Computed values

[r2SCAN] TiVB2 (No. 6): density of states within about 0.4 eV of the Fermi level = 0.420 states/eV per atom, energy of mixing from VB and TiB in the Cmcm structure = 9.336 meV/atom
[r2SCAN] TaSe4 (No. 15): density of states within about 0.4 eV of the Fermi level = 0.254 states/eV per atom
[HSE06] BaMg2AgGe (No. 107), neutral antisite Ge on the Ag sublattice, 25-atom supercell: density of states within about 0.4 eV of the Fermi level = 0.311 states/eV per atom
[LDA] Ba2RhPdGa (No. 129): density of states within about 0.4 eV of the Fermi level = 0.474 states/eV per atom
[r2SCAN] Cu9Al2Ge (No. 123): density of states within about 0.4 eV of the Fermi level = 0.285 states/eV per atom
[HSE06] Zr2TiCN2 (No. 156), substitutional Mo impurity at the Zr site (next to 3 C and 3 N), doped with 12.5% molybdenum: density of states within about 0.4 eV of the Fermi level = 0.235 states/eV per atom
[r2SCAN+rVV10] CoNiCu2 (No. 156), substitutional Ga impurity at the Ni site (next to 3 Co, 3 Cu and 6 Ni), doped with 25% gallium: density of states within about 0.4 eV of the Fermi level = 0.584 states/eV per atom, spin polarisation near the Fermi level = -44.79 %, net spin moment of the cell = 8.727 μB, largest spin moment on one atom = 1.974 μB
[PBEsol] TlPdF3 (Pm-3m), In substituting for Tl, 1 in 8: density of states within about 0.4 eV of the Fermi level = 0.270 states/eV per atom
[BEEF-vdW] Ti2C (Fd-3m), P substituting for C, 12.5% P: density of states within about 0.4 eV of the Fermi level = 0.649 states/eV per atom
[r2SCAN] Ba4AgZn3 (No. 25), neutral vacant Ba site (next to 7 Zn), 32-atom supercell: density of states within about 0.4 eV of the Fermi level = 0.910 states/eV per atom
[SOGGA] Cr2CoGe (F-43m), In substituting for Ge, 1 in 8 (remark: doubtful): density of states within about 0.4 eV of the Fermi level = 0.972 states/eV per atom, spin polarisation near the Fermi level = 69.37 %, net spin moment of the cell = 7.361 μB, largest spin moment on one atom = 1.781 μB
[vdW-DF2] LiZr3 (No. 139), neutral vacant Li site, 32-atom supercell: density of states within about 0.4 eV of the Fermi level = 1.126 states/eV per atom